Compound, Symmetry, Functional, Isochoric specific heat at 298 K [J/(g K)]
La3YFe4O12, Pm, r2SCAN+U, 0.439